Calculated properties

According to DFT (PBEsol), Al2 Nb1 Pd9 in P4/mmm, No. 123 has a N(E) within ~0.4 eV of EF of 0.492 states/eV per atom. According to DFT (PBEsol), the (110) surface of Ca4PdAg in P4/mcc (10.4 Å film) has a surface energy σ of 0.67 J/m2. According to HSE06 hybrid DFT, the (100) face of Al1 Ca2 F8 in C2/m, No. 12 (thickness t = 13.1 Å) (remark: doubtful: it includes the strain energy of another functional's geometry) has a surface energy σ of 0.57 J/m2. At the optB88-vdW level, the (100) face of In2 Nb5 in C2/m, No. 12 (thickness t = 14.9 Å) (remark: doubtful: it includes the strain energy of another functional's geometry) shows a surface energy σ of 2.02 J/m2. At the DFT (PBEsol) level, the (11-20) face of Al2 Sc1 in P6/mmm, No. 191 (thickness t = 11.1 Å) shows a surface energy σ of 1.40 J/m2. At the r2SCAN meta-GGA level, P substituting for O (6-fold site) in Ca6SnO8 in Fm-3m (1 in 16) shows a lattice parameter a of 9.733 Å, an average distance from the dopant site to its 6 nearest neighbors of 2.596 Å and a per-atom volume change ΔV/V0 of 5.907 %. According to rMS-RPBEl, Al3 Fe2 Si1 in Fd-3m, No. 227 (remark: doubtful: it includes the strain energy of another functional's geometry) has an E_form of -0.35 eV/atom. According to DFT (PBEsol), the (100) surface of ThCl4 in I41/a (6.4 Å film) (remark: doubtful: the cells may differ in a second way, such as a distortion that only some of them made, so their differences needn't come from the stated change) has a surface energy σ of 0.11 J/m2. At the HSE06 hybrid DFT level, the (001) face of F8 Mg1 Y2 in C2/m, No. 12 (thickness t = 12.9 Å) shows a calculated electronic band gap of 8.43 eV. According to DFT-LDA, a V_{Ti}^0 center in cadmium titanium oxide in Pmc2_1, No. 26 (40-atom simulation cell) has a calculated widest DOS gap near the Fermi level EF of 1.740 eV and a calculated energy gap between occupied and unoccupied states of 0.018 eV. In experiments on undoped CdTiO3 (phase not stated), the band gap is 2.8 eV. At the DFT (PBEsol) level, the (11-20) face of Co1 Fe1 Ni2 in P-3m1, No. 164 (thickness t = 3.7 Å) shows a N(E) within ~0.2 eV of EF of 1.430 states/eV per atom, a degree of spin polarisation around EF of -77.35 % and a highest spin magnetic moment among all atomic sites of 2.919 μ_B. At the PET-OMat-S (machine-learned potential) level, a P_{B} center in B1 Pt3 in P6_322, No. 182 (substitution level 1/6) shows a substitution energy E_sub of -0.19 eV.